First-principles data

CoNiSn2 in P-3m1 by GGA-PBEsol => DOS within ~0.2 eV of E$_{F}$ 0.611 states/eV per atom, Fermi-surface average of v$_{F}$ 5.595 10⁵ m/s
TaNbN in P31m by DFT-LDA => DOS within ~0.2 eV of E$_{F}$ 0.371 states/eV per atom
CoIr$_{2}$PdSi$_{4}$ in Pm, at 12 GPa by GGA-PBE => DOS within ~0.2 eV of E$_{F}$ 0.260 states/eV per atom
tetragonal CaMgHf2P4 in P4/mmm, no. 123, +2.25% shear strain between [110] and [001] by r²SCAN (remark: doubtful) => DOS within ~0.2 eV of E$_{F}$ 0.194 states/eV per atom